First-principles data

ZrMo2GaC2 (space group P63/mmc), spin-unpolarized
functional: r²SCAN
density: 8.00 g/cm³
cohesive energy: 6.27 eV/atom
states at Fermi level: 0.46 per eV per atom